Relaxed structures from a DFT study of a C vacancy near the interface of nitrided SiO2 on the polar faces of 4H-SiC

They can include metastable forms and reference structures, such as a clean host or a free molecule. Learned potentials proposed many of the starting structures, and made any amorphous part.

A periodic cell (C82H3N13O62Si122, charge -1, net moment 1 μB), relaxed in HSE06:
282
Lattice="11.0972 0 0 -0.4268 11.089 0 -0.4669 -0.38 26.8402" pbc="T T T"
C 8.004 0.709 0.557
C 2.049 2.067 0.733
C 3.311 7.293 0.716
C 0.225 7.95 0.693
C 10.153 2.942 0.807
C 6.359 6.521 0.772
N 5.02 1.377 0.949
C 1.242 5.064 0.892
N 8.398 8.807 0.878
N 5.422 9.567 0.893
N 10.565 10.982 0.91
N 7.115 3.609 0.985
N 4.224 4.288 1.011
N 9.276 5.829 1.007
N 2.466 10.251 0.966
Si 9.748 1.142 1.327
Si 5.049 7.853 1.318
Si 10.065 9.299 1.307
Si 7.124 10.012 1.272
Si 1.594 0.33 1.384
Si 6.696 1.908 1.375
Si 3.78 2.593 1.396
Si 8.793 4.144 1.445
Si 8.076 7.088 1.404
Si 2.01 8.551 1.357
Si 4.155 10.759 1.394
Si 0.781 3.34 1.452
Si 5.88 4.781 1.484
Si 2.976 5.518 1.465
Si -0.139 6.253 1.488
C 9.693 1.142 3.223
C 5.019 7.765 3.222
C 2.01 8.495 3.248
C 10.149 9.255 3.212
C 7.146 10.036 3.193
C 1.59 0.387 3.267
C 6.719 1.856 3.255
C 3.725 2.592 3.282
C 0.756 3.343 3.315
C 8.858 4.085 3.286
C 5.904 4.826 3.347
C 2.917 5.565 3.329
C -0.099 6.293 3.331
C 8.019 7.092 3.252
C 4.154 10.729 3.274
Si 6.291 0.138 3.893
Si 3.298 0.869 3.912
Si 0.305 1.614 3.899
Si 8.411 2.366 3.903
Si 5.441 3.088 3.929
Si 2.462 3.83 3.936
Si 10.538 4.57 3.947
Si 4.637 6.045 3.946
Si 1.614 6.78 3.929
Si 9.718 7.558 3.906
Si 6.729 8.299 3.864
Si 3.731 8.994 3.884
Si 0.739 9.744 3.886
Si 8.853 10.495 3.854
Si 7.639 5.375 3.97
C 6.278 0.102 5.791
C 3.28 0.848 5.801
C 0.287 1.615 5.787
C 8.374 2.361 5.782
C 5.382 3.018 5.803
C 2.417 3.829 5.815
C 10.425 4.595 5.814
C 4.707 5.995 5.828
C 1.622 6.766 5.815
C 9.742 7.577 5.783
C 6.728 8.258 5.766
C 3.732 8.967 5.787
C 0.743 9.738 5.781
C 8.842 10.492 5.758
Si 1.572 0.37 6.4
Si 9.666 1.138 6.389
Si 6.691 1.828 6.414
Si 3.694 2.578 6.421
Si 0.663 3.361 6.408
Si 8.499 4.199 6.394
Si 2.934 5.534 6.426
Si -0.134 6.296 6.404
Si 8.046 6.999 6.37
Si 5.041 7.743 6.422
Si 2.018 8.498 6.425
Si 10.129 9.275 6.41
Si 7.145 9.975 6.404
Si 4.142 10.704 6.415
Si 6.004 4.654 6.506
C 1.571 0.362 8.282
C 9.673 1.111 8.272
C 6.692 1.854 8.314
C 3.712 2.594 8.302
C 0.712 3.342 8.292
C 8.785 4.104 8.289
C 2.876 5.554 8.304
C -0.144 6.31 8.287
C 7.979 7.044 8.312
C 4.997 7.765 8.316
C 2.003 8.505 8.325
C 10.114 9.264 8.307
C 7.123 9.988 8.301
C 4.132 10.716 8.315
C 5.818 4.795 8.383
Si 10.059 2.857 8.843
Si -0.132 -0.1 8.927
Si 7.974 0.626 8.928
Si 4.983 1.359 8.937
Si 2.013 2.079 8.882
Si 1.151 5.099 8.881
Si 9.251 5.802 8.926
Si 6.274 6.529 8.943
Si 0.283 8.02 8.944
Si 8.405 8.764 8.928
Si 5.418 9.485 8.941
Si 2.42 10.231 8.949
Si 7.116 3.585 8.964
Si 4.125 4.316 8.968
Si 3.288 7.271 8.953
C 2.029 2.065 10.746
C 10.068 2.837 10.705
C 1.154 5.108 10.748
C -0.122 -0.096 10.836
C 7.975 0.629 10.83
C 4.978 1.361 10.837
C 9.262 5.8 10.837
C 6.269 6.539 10.845
C 8.406 8.779 10.832
C 5.405 9.479 10.846
C 7.125 3.586 10.856
C 4.126 4.32 10.877
C 3.272 7.266 10.864
C 0.269 8.017 10.858
C 2.412 10.226 10.864
Si 0.714 3.334 11.132
Si 9.695 1.146 11.425
Si 6.687 1.865 11.443
Si 8.854 4.062 11.434
Si 7.983 7.046 11.431
Si 7.111 9.996 11.447
Si 1.576 0.393 11.494
Si 3.687 2.594 11.463
Si 5.852 4.816 11.48
Si 2.83 5.537 11.491
Si -0.133 6.275 11.481
Si 4.979 7.745 11.488
Si 1.975 8.491 11.479
Si 10.107 9.28 11.467
Si 4.129 10.721 11.456
C 0.721 3.328 12.859
C 9.715 1.17 13.328
C 6.67 1.878 13.314
C 7.99 7.058 13.3
C 7.098 10.007 13.337
C 3.674 2.607 13.374
C 8.893 4.048 13.357
C 5.895 4.829 13.399
C 2.812 5.5 13.432
C -0.139 6.25 13.441
C 4.958 7.717 13.415
C 1.956 8.481 13.37
C 10.102 9.312 13.382
C 4.124 10.707 13.35
C 1.579 0.415 13.488
Si 6.243 0.156 13.94
Si 0.345 1.839 13.881
Si 8.395 2.356 13.918
Si 2.197 3.732 13.877
Si -0.385 4.38 13.888
Si 7.656 5.33 13.919
Si 9.668 7.582 13.949
Si 3.673 8.978 13.922
Si 8.792 10.553 13.934
Si 3.322 0.884 14.001
Si 5.409 3.124 13.986
Si 6.689 8.261 13.963
Si 4.541 5.957 14.054
Si 1.554 6.73 14.078
Si 0.707 9.742 14.059
C 0.721 3.297 15.173
H 6.704 8.259 15.444
O 7.954 5.456 15.535
O 3.477 8.936 15.547
O 3.631 0.964 15.627
O 8.378 2.187 15.56
O 8.54 10.737 15.572
N 6.289 0.407 15.687
O 4.54 5.672 15.699
N 9.504 7.778 15.667
N 5.364 3.101 15.752
N 0.729 9.429 15.809
N 1.62 6.797 15.862
Si 7.911 0.752 16.179
Si 5.047 1.463 16.284
H 0.705 3.268 16.261
Si 2.12 8.439 16.278
Si 8.986 6.324 16.424
Si 5.009 4.492 16.73
O 10.353 5.448 16.706
Si -0.621 8.777 16.69
Si 0.603 6.264 17.176
O 6.121 5.173 17.71
O 8.219 6.772 17.746
O 0.022 7.688 17.722
O 7.91 0.862 17.76
O 3.927 3.93 17.845
O 2.573 8.441 17.809
O 9.785 9.701 17.825
O 4.896 1.512 17.902
Si 6.879 6.343 18.521
O 1.153 5.664 18.606
O 5.961 7.665 18.705
O 0.277 0.666 18.833
Si 3.997 2.582 18.751
O 2.512 1.991 18.96
Si 10.016 10.479 19.216
Si 7.621 0.373 19.259
Si 2.459 8.861 19.345
O 6.029 10.33 19.31
O 2.066 10.427 19.378
Si 1.719 0.748 19.57
Si 5.531 8.835 19.739
O 8.999 -0.256 19.77
O 7.447 5.803 19.927
Si 0.682 6.381 20.024
O 3.94 8.777 19.972
O 7.412 1.717 20.125
O 10.144 6.205 20.123
O 1.425 7.844 20.08
O 4.619 2.774 20.221
O -0.375 9.834 20.566
Si 8.808 5.501 20.747
O 8.926 3.872 20.839
O 1.419 0.882 21.168
O 6.203 8.464 21.151
Si 7.916 2.694 21.324
O 1.195 5.677 21.395
Si 5.131 2.603 21.74
Si 0.214 10.697 21.834
O 6.548 3.378 21.877
O 5.455 1.071 22.172
O 8.573 6.091 22.221
O 7.632 10.401 22.156
O 8.639 1.825 22.484
Si 6.625 9.2 22.508
O 3.996 3.114 22.75
O 10.532 0.069 22.776
O 1.269 9.936 22.8
Si 8.973 0.327 23.005
Si 1.299 5.781 23.002
O 5.356 9.82 23.279
O 7.359 8.135 23.424
O 1.848 4.365 23.515
Si 7.746 6.584 23.497
O 2.347 6.915 23.464
Si 5.307 0.242 23.556
O 6.413 5.69 23.691
O -0.085 6.115 23.749
O 3.745 0.213 23.875
Si 3.193 3.661 24.031
Si 2.049 10.366 24.164
O 8.616 0.011 24.564
O 4.596 7.315 24.664
O 6.157 0.883 24.792
O 4.202 4.685 24.765
Si 5.3 5.862 24.84
O 8.658 6.528 24.806
Si 3.004 7.523 24.801
O 2.573 9.055 24.919
O 1.532 0.144 25.133
O 2.659 2.541 25.064
Si 10.144 6.046 25.118
O -0.026 2.166 25.218
O 8.305 2.361 25.352
Si 7.619 0.871 25.532
O 10.006 4.466 25.474
Si 1.445 1.661 25.702
Si 9.763 2.909 25.841
O 2.573 6.721 26.147
O -0.276 7.143 26.136
O 6.102 5.872 26.227
H 0.824 4.689 26.643

A periodic cell (C82H3N13O62Si122, charge -1, net moment 1 μB), relaxed in HSE06:
282
Lattice="11.0972 0 0 -0.4268 11.089 0 -0.4669 -0.38 26.8402" pbc="T T T"
C 8.002 0.709 0.558
C 2.048 2.067 0.733
C 3.309 7.293 0.716
C 0.224 7.949 0.693
C 10.152 2.941 0.807
C 6.358 6.521 0.771
N 5.019 1.377 0.949
C 1.241 5.064 0.892
N 8.397 8.807 0.878
N 5.421 9.566 0.893
N 10.564 10.981 0.91
N 7.114 3.608 0.985
N 4.223 4.288 1.011
N 9.275 5.829 1.007
N 2.465 10.251 0.966
Si 9.747 1.142 1.327
Si 5.048 7.853 1.318
Si 10.064 9.299 1.307
Si 7.123 10.012 1.272
Si 1.593 0.33 1.384
Si 6.695 1.908 1.375
Si 3.779 2.593 1.396
Si 8.792 4.144 1.445
Si 8.075 7.088 1.404
Si 2.01 8.551 1.357
Si 4.154 10.758 1.394
Si 0.78 3.34 1.452
Si 5.879 4.781 1.484
Si 2.975 5.517 1.465
Si -0.14 6.253 1.488
C 9.692 1.142 3.223
C 5.018 7.765 3.223
C 2.009 8.495 3.248
C 10.148 9.255 3.212
C 7.145 10.036 3.193
C 1.589 0.387 3.267
C 6.718 1.856 3.256
C 3.724 2.592 3.282
C 0.755 3.343 3.315
C 8.857 4.085 3.287
C 5.903 4.826 3.347
C 2.916 5.565 3.329
C -0.1 6.293 3.331
C 8.018 7.093 3.252
C 4.153 10.728 3.274
Si 6.29 0.138 3.893
Si 3.297 0.869 3.912
Si 0.304 1.614 3.899
Si 8.41 2.366 3.903
Si 5.44 3.088 3.93
Si 2.462 3.83 3.936
Si 10.537 4.569 3.947
Si 4.636 6.045 3.946
Si 1.613 6.78 3.929
Si 9.717 7.558 3.906
Si 6.728 8.299 3.863
Si 3.73 8.994 3.884
Si 0.738 9.744 3.886
Si 8.852 10.495 3.854
Si 7.638 5.376 3.97
C 6.277 0.102 5.791
C 3.279 0.848 5.801
C 0.286 1.615 5.787
C 8.373 2.36 5.782
C 5.381 3.018 5.803
C 2.416 3.828 5.815
C 10.424 4.595 5.814
C 4.706 5.995 5.828
C 1.621 6.766 5.815
C 9.741 7.577 5.783
C 6.727 8.258 5.766
C 3.731 8.966 5.787
C 0.742 9.738 5.781
C 8.841 10.491 5.758
Si 1.572 0.37 6.401
Si 9.666 1.137 6.389
Si 6.69 1.828 6.415
Si 3.694 2.578 6.421
Si 0.662 3.361 6.409
Si 8.499 4.196 6.396
Si 2.933 5.534 6.426
Si -0.135 6.295 6.404
Si 8.044 6.999 6.369
Si 5.04 7.742 6.422
Si 2.017 8.498 6.425
Si 10.128 9.274 6.41
Si 7.144 9.975 6.404
Si 4.141 10.704 6.415
Si 6.005 4.653 6.507
C 1.57 0.362 8.282
C 9.672 1.111 8.272
C 6.691 1.854 8.314
C 3.712 2.594 8.302
C 0.711 3.342 8.292
C 8.785 4.103 8.29
C 2.875 5.554 8.304
C -0.145 6.31 8.287
C 7.978 7.043 8.312
C 4.997 7.765 8.316
C 2.002 8.505 8.325
C 10.113 9.264 8.307
C 7.122 9.988 8.301
C 4.132 10.716 8.315
C 5.818 4.795 8.383
Si 10.059 2.856 8.844
Si -0.133 -0.101 8.928
Si 7.973 0.626 8.928
Si 4.983 1.359 8.937
Si 2.012 2.078 8.882
Si 1.15 5.099 8.881
Si 9.25 5.802 8.926
Si 6.273 6.529 8.943
Si 0.283 8.02 8.944
Si 8.404 8.764 8.928
Si 5.417 9.484 8.941
Si 2.419 10.231 8.949
Si 7.115 3.585 8.964
Si 4.125 4.316 8.968
Si 3.288 7.271 8.953
C 2.028 2.065 10.746
C 10.067 2.837 10.705
C 1.153 5.108 10.748
C -0.123 -0.096 10.836
C 7.975 0.629 10.83
C 4.978 1.361 10.837
C 9.261 5.8 10.837
C 6.268 6.539 10.845
C 8.405 8.779 10.832
C 5.404 9.479 10.846
C 7.125 3.586 10.856
C 4.125 4.32 10.877
C 3.271 7.266 10.864
C 0.269 8.017 10.858
C 2.411 10.226 10.864
Si 0.714 3.334 11.132
Si 9.695 1.145 11.425
Si 6.686 1.865 11.443
Si 8.853 4.062 11.434
Si 7.982 7.046 11.431
Si 7.11 9.996 11.447
Si 1.576 0.393 11.493
Si 3.687 2.594 11.463
Si 5.851 4.816 11.48
Si 2.83 5.537 11.491
Si -0.134 6.275 11.481
Si 4.979 7.745 11.488
Si 1.974 8.491 11.479
Si 10.106 9.28 11.466
Si 4.128 10.721 11.456
C 0.721 3.328 12.859
C 9.714 1.17 13.328
C 6.67 1.878 13.314
C 7.989 7.058 13.3
C 7.097 10.007 13.337
C 3.673 2.607 13.374
C 8.893 4.048 13.357
C 5.894 4.829 13.399
C 2.811 5.5 13.433
C -0.139 6.251 13.441
C 4.957 7.717 13.415
C 1.955 8.482 13.37
C 10.101 9.312 13.381
C 4.124 10.708 13.35
C 1.579 0.416 13.488
Si 6.242 0.156 13.94
Si 0.345 1.839 13.881
Si 8.395 2.356 13.918
Si 2.196 3.732 13.877
Si -0.385 4.38 13.888
Si 7.656 5.33 13.919
Si 9.667 7.582 13.949
Si 3.672 8.978 13.922
Si 8.791 10.553 13.934
Si 3.322 0.885 14.001
Si 5.409 3.124 13.986
Si 6.689 8.261 13.963
Si 4.54 5.958 14.054
Si 1.554 6.731 14.079
Si 0.706 9.743 14.058
C 0.721 3.297 15.173
H 6.704 8.26 15.444
O 7.955 5.455 15.534
O 3.476 8.938 15.547
O 3.63 0.965 15.627
O 8.377 2.187 15.56
O 8.539 10.737 15.572
N 6.288 0.407 15.687
O 4.541 5.672 15.699
N 9.503 7.778 15.666
N 5.363 3.101 15.752
N 0.726 9.431 15.808
N 1.621 6.8 15.863
Si 7.91 0.752 16.179
Si 5.046 1.463 16.284
H 0.705 3.267 16.261
Si 2.118 8.443 16.278
Si 8.987 6.323 16.423
Si 5.009 4.492 16.73
O 10.355 5.448 16.705
Si -0.623 8.777 16.689
Si 0.603 6.265 17.176
O 6.122 5.173 17.709
O 8.222 6.769 17.746
O 0.021 7.689 17.721
O 7.909 0.861 17.76
O 3.927 3.931 17.845
O 2.569 8.454 17.809
O 9.78 9.699 17.825
O 4.895 1.512 17.902
Si 6.881 6.341 18.52
O 1.153 5.666 18.606
O 5.966 7.665 18.705
O 0.285 0.659 18.826
Si 3.999 2.583 18.752
O 2.513 1.993 18.965
Si 10.018 10.477 19.214
Si 7.623 0.375 19.26
Si 2.462 8.863 19.349
O 6.034 10.329 19.313
O 2.076 10.431 19.396
Si 1.721 0.748 19.573
Si 5.535 8.833 19.74
O 9.004 -0.25 19.771
O 7.448 5.8 19.926
Si 0.683 6.382 20.024
O 3.944 8.771 19.97
O 7.413 1.719 20.126
O 10.145 6.205 20.124
O 1.426 7.844 20.08
O 4.623 2.777 20.221
O -0.374 9.833 20.564
Si 8.809 5.501 20.749
O 8.928 3.873 20.843
O 1.409 0.888 21.169
O 6.205 8.461 21.152
Si 7.918 2.694 21.326
O 1.196 5.677 21.395
Si 5.132 2.603 21.741
Si 0.212 10.696 21.833
O 6.55 3.377 21.88
O 5.454 1.07 22.171
O 8.572 6.095 22.221
O 7.629 10.402 22.155
O 8.643 1.823 22.484
Si 6.624 9.2 22.509
O 3.996 3.114 22.75
O 10.53 0.059 22.779
O 1.271 9.938 22.796
Si 8.972 0.325 23.006
Si 1.299 5.782 23.002
O 5.354 9.82 23.279
O 7.359 8.137 23.428
O 1.848 4.365 23.516
Si 7.745 6.586 23.498
O 2.346 6.916 23.464
Si 5.306 0.242 23.556
O 6.412 5.692 23.69
O -0.086 6.115 23.749
O 3.744 0.214 23.875
Si 3.193 3.661 24.031
Si 2.048 10.367 24.163
O 8.614 0.01 24.565
O 4.595 7.315 24.665
O 6.157 0.883 24.791
O 4.201 4.685 24.765
Si 5.299 5.863 24.84
O 8.657 6.527 24.807
Si 3.003 7.524 24.802
O 2.571 9.056 24.918
O 1.531 0.144 25.132
O 2.658 2.541 25.064
Si 10.144 6.046 25.117
O -0.028 2.165 25.218
O 8.304 2.361 25.352
Si 7.618 0.871 25.533
O 10.006 4.465 25.473
Si 1.444 1.661 25.701
Si 9.762 2.908 25.841
O 2.571 6.721 26.147
O -0.276 7.143 26.136
O 6.101 5.872 26.227
H 0.823 4.689 26.643

A periodic cell (C82H3N13O62Si122, charge -2), relaxed in HSE06:
282
Lattice="11.0972 0 0 -0.4268 11.089 0 -0.4669 -0.38 26.8402" pbc="T T T"
C 8.01 0.673 0.558
C 2.055 2.037 0.722
C 3.32 7.268 0.726
C 0.234 7.921 0.698
C 10.172 2.897 0.774
C 6.364 6.491 0.787
N 5.023 1.346 0.941
C 1.245 5.039 0.883
N 8.4 8.76 0.907
N 5.428 9.535 0.901
N 10.571 10.942 0.907
N 7.117 3.574 0.961
N 4.223 4.258 0.998
N 9.285 5.8 0.994
N 2.472 10.223 0.963
Si 9.758 1.108 1.326
Si 5.058 7.824 1.341
Si 10.069 9.263 1.325
Si 7.13 9.972 1.295
Si 1.598 0.299 1.385
Si 6.699 1.878 1.376
Si 3.784 2.564 1.395
Si 0.788 3.311 1.442
Si 8.811 4.1 1.41
Si 8.081 7.039 1.444
Si 2.017 8.525 1.366
Si 4.161 10.731 1.401
Si 5.882 4.744 1.482
Si 2.978 5.489 1.463
Si -0.136 6.228 1.492
C 9.701 1.107 3.216
C 6.723 1.826 3.247
C 8.9 4.017 3.214
C 5.027 7.738 3.239
C 10.15 9.221 3.225
C 7.152 9.992 3.212
C 1.593 0.362 3.265
C 3.727 2.566 3.276
C 0.767 3.316 3.298
C 5.904 4.785 3.333
C 2.92 5.542 3.323
C -0.093 6.274 3.326
C 8.023 7.012 3.301
C 2.017 8.476 3.254
C 4.16 10.706 3.277
Si 6.3 0.113 3.902
Si 3.3 0.848 3.914
Si 0.306 1.596 3.896
Si 8.421 2.34 3.902
Si 5.441 3.059 3.93
Si 2.466 3.808 3.933
Si 10.552 4.544 3.938
Si 4.641 6.015 3.947
Si 1.616 6.761 3.933
Si 9.716 7.523 3.937
Si 6.746 8.24 3.9
Si 3.739 8.974 3.895
Si 0.74 9.723 3.894
Si 8.858 10.471 3.865
Si 7.673 5.221 3.967
C 6.284 0.096 5.798
C 3.279 0.848 5.802
C 0.282 1.619 5.782
C 8.362 2.406 5.76
C 5.374 3.019 5.803
C 2.421 3.824 5.811
C 10.476 4.613 5.786
C 4.663 6.002 5.827
C 1.624 6.779 5.817
C 9.753 7.593 5.807
C 6.754 8.202 5.802
C 3.74 8.97 5.795
C 0.748 9.744 5.787
C 8.842 10.499 5.765
Si 8.382 4.52 6.261
Si 1.567 0.38 6.397
Si 9.639 1.18 6.373
Si 6.712 1.852 6.4
Si 3.696 2.581 6.417
Si 0.655 3.378 6.391
Si 2.917 5.538 6.422
Si -0.127 6.297 6.397
Si 5.042 7.735 6.428
Si 2.023 8.503 6.426
Si 10.13 9.286 6.416
Si 7.151 9.956 6.411
Si 4.147 10.709 6.416
Si 5.954 4.695 6.502
Si 8.103 6.948 6.499
C 1.565 0.38 8.282
C 9.661 1.139 8.264
C 6.685 1.878 8.309
C 3.703 2.608 8.303
C 0.699 3.362 8.285
C 8.753 4.158 8.251
C 2.862 5.568 8.306
C -0.153 6.328 8.29
C 4.99 7.777 8.325
C 1.998 8.52 8.329
C 10.11 9.288 8.318
C 7.118 10.008 8.312
C 4.128 10.731 8.318
C 5.793 4.817 8.395
C 7.979 7.098 8.399
Si 10.022 2.904 8.804
Si -0.143 -0.071 8.92
Si 7.964 0.653 8.918
Si 4.98 1.379 8.93
Si 1.999 2.099 8.874
Si 7.114 3.618 8.939
Si 1.137 5.116 8.876
Si 9.239 5.819 8.934
Si 0.275 8.036 8.942
Si 5.413 9.5 8.942
Si 2.413 10.248 8.946
Si 4.112 4.332 8.969
Si 6.268 6.548 8.958
Si 3.28 7.284 8.953
Si 8.402 8.801 8.96
C 2.018 2.085 10.743
C 10.053 2.863 10.686
C 1.145 5.127 10.749
C -0.13 -0.072 10.836
C 7.965 0.652 10.828
C 4.97 1.38 10.836
C 7.114 3.608 10.85
C 4.113 4.337 10.884
C 9.258 5.822 10.853
C 6.259 6.558 10.862
C 3.264 7.283 10.87
C 0.262 8.038 10.864
C 8.403 8.812 10.86
C 5.398 9.497 10.852
C 2.404 10.244 10.866
Si 0.698 3.353 11.119
Si 9.685 1.173 11.411
Si 6.678 1.89 11.434
Si 8.843 4.083 11.424
Si 7.978 7.069 11.433
Si 1.567 0.414 11.486
Si 3.676 2.611 11.457
Si 5.842 4.832 11.477
Si 2.82 5.553 11.489
Si -0.14 6.294 11.48
Si 4.971 7.763 11.492
Si 1.967 8.51 11.479
Si 10.103 9.306 11.471
Si 7.103 10.022 11.451
Si 4.122 10.741 11.452
C 0.709 3.345 12.851
C 9.705 1.191 13.324
C 6.661 1.897 13.312
C 7.982 7.078 13.308
C 7.089 10.028 13.344
C 3.664 2.624 13.375
C 8.884 4.066 13.356
C 5.886 4.846 13.405
C 2.803 5.517 13.437
C -0.145 6.269 13.447
C 4.95 7.735 13.423
C 1.95 8.5 13.375
C 10.098 9.332 13.39
C 4.116 10.726 13.352
C 1.571 0.434 13.489
Si 6.235 0.176 13.937
Si 0.335 1.857 13.874
Si 8.386 2.375 13.914
Si 2.186 3.749 13.87
Si -0.395 4.397 13.88
Si 7.649 5.348 13.918
Si 9.662 7.6 13.948
Si 3.667 8.997 13.924
Si 8.786 10.575 13.931
Si 3.313 0.902 13.999
Si 5.4 3.14 13.982
Si 6.682 8.281 13.966
Si 4.533 5.974 14.056
Si 1.548 6.747 14.077
Si 0.701 9.762 14.06
C 0.711 3.314 15.167
H 6.698 8.279 15.448
O 7.952 5.469 15.538
O 3.621 0.979 15.63
O 8.368 2.206 15.56
O 3.474 8.958 15.552
O 8.538 10.757 15.573
N 6.282 0.422 15.688
O 4.534 5.686 15.707
N 9.503 7.791 15.671
N 5.353 3.113 15.752
N 0.727 9.447 15.816
N 1.618 6.815 15.866
Si 7.904 0.768 16.173
Si 5.039 1.475 16.28
H 0.695 3.286 16.255
Si 2.117 8.457 16.277
Si 8.987 6.335 16.421
Si 5.004 4.502 16.728
O 10.354 5.462 16.714
Si -0.622 8.788 16.69
Si 0.602 6.28 17.177
O 6.123 5.173 17.71
O 0.021 7.703 17.73
O 7.907 0.87 17.757
O 8.224 6.777 17.75
O 2.57 8.457 17.811
O 9.778 9.711 17.825
O 4.893 1.519 17.902
O 3.928 3.941 17.855
Si 6.884 6.34 18.518
O 1.156 5.676 18.606
O 5.965 7.662 18.703
O 0.292 0.667 18.829
Si 4.004 2.59 18.756
O 2.518 2 18.978
Si 10.021 10.486 19.212
Si 7.626 0.379 19.254
Si 2.465 8.866 19.349
O 6.042 10.327 19.311
O 2.08 10.434 19.397
Si 1.726 0.752 19.579
Si 5.539 8.832 19.737
O 9.009 -0.235 19.771
O 7.454 5.795 19.924
Si 0.688 6.383 20.028
O 3.948 8.777 19.97
O 7.411 1.72 20.123
O 10.149 6.203 20.128
O 1.433 7.846 20.087
O 4.634 2.778 20.223
O -0.371 9.833 20.558
Si 8.814 5.496 20.748
O 8.936 3.866 20.841
O 6.211 8.45 21.145
O 1.412 0.884 21.174
Si 7.926 2.686 21.326
O 1.202 5.675 21.395
Si 5.145 2.598 21.743
Si 0.217 10.687 21.833
O 6.562 3.374 21.883
O 7.64 10.382 22.145
O 5.473 1.065 22.168
O 8.575 6.085 22.22
O 8.65 1.805 22.475
Si 6.631 9.185 22.504
O 10.534 0.046 22.779
O 4.009 3.104 22.75
O 1.278 9.921 22.785
Si 8.975 0.306 23.005
Si 1.306 5.769 23.006
O 5.359 9.809 23.265
O 7.359 8.12 23.423
O 1.863 4.352 23.508
Si 7.753 6.57 23.505
O 2.348 6.905 23.468
Si 5.316 0.231 23.551
O 6.426 5.67 23.699
O -0.081 6.091 23.75
O 3.75 0.204 23.849
Si 3.205 3.647 24.035
Si 2.061 10.351 24.151
O 8.611 -0.024 24.556
O 4.607 7.297 24.642
O 6.163 0.861 24.789
O 4.213 4.67 24.767
Si 5.311 5.849 24.849
O 8.672 6.519 24.805
Si 3.018 7.51 24.803
O 2.596 9.046 24.903
O 1.543 0.124 25.117
O 2.671 2.52 25.055
Si 10.151 6.021 25.126
O -0.006 2.147 25.182
O 8.318 2.324 25.331
Si 7.625 0.839 25.54
O 10.001 4.435 25.452
Si 1.455 1.639 25.696
Si 9.778 2.872 25.822
O 2.595 6.713 26.148
O -0.263 7.119 26.135
O 6.108 5.875 26.234
H 0.825 4.67 26.635
